Simulation summary

Q: What does HSE06@PBE give for GeSiO4 in I-4m2?
A: The calculated direct band gap is 6.065 eV.

Task: estimate the CHGNet 0.3.0 (machine-learned potential) result for 39R-carborundum (+0.75% uniaxial strain along [0001]).
Answer: E_strain 0.326 meV atom⁻¹ and uniaxial tensile stress (negative in compression) 1.444 GPa